Simulation summary

crystal & symmetry & theory & result & measured \\
\hline
zavaritskite (bismuth oxide fluoride) & - & r2SCAN shifted to the HSE06 gap & refractive index at 589 nm (across c) 2.21; refractive index at 589 nm (along c) 2.12 & refractive index 2.213 (zavaritskite, at 589 nm, in the basal plane), refractive index 2.213 (zavaritskite, at 589 nm) \\
As4Ca3Co3O16 & P2_1/c, No. 14 & r2SCAN+U shifted to the HSE06 gap & refractive index at 589 nm (nearly perpendicular to the bc plane) 1.77; refractive index at 589 nm (along b) 1.79; refractive index at 589 nm (at 6° from c) 1.80 & - \\
Nb3O12RbTe2 & Pbcm, No. 57 & r2SCAN shifted to the HSE06 gap & refractive index at 589 nm (along a) 2.17; refractive index at 589 nm (along b) 2.10; refractive index at 589 nm (along c) 2.21 & - \\
AcK3Pr2Se6 & C2/m, No. 12 & r2SCAN+rVV10 shifted to the HSE06 gap & refractive index at 589 nm (perpendicular to the ab plane) 2.28; refractive index at 589 nm (along b) 2.45; refractive index at 589 nm (along a) 2.45 & - \\